| crystal | case | method | remark | molecular adsorption energy (negative if bound) [eV] |
|---|---|---|---|---|
| bare TiN(100) | bis(1-dimethylamino-2-propoxo)copper adsorbed on a full inhibitor layer of aniline (bound by aniline → C6H6N* + ½ H2; 4.5 per nm²), less one molecule per cell,, 1.78 nm² cell | rev-vdW-DF2//r2SCAN+rVV10 | not checked against measurements; its electronic state is in doubt | -0.76 |